Calculated properties

According to DFT-r2SCAN, the (100) face of Ni-In-Bi compound Ni$_{2}$InBi (Pmn2$_{1}$, No. 31) (8.1 Å slab) (remark: doubtful: it includes the strain energy of another functional's geometry) has a surface energy per unit area of 0.91 J/m².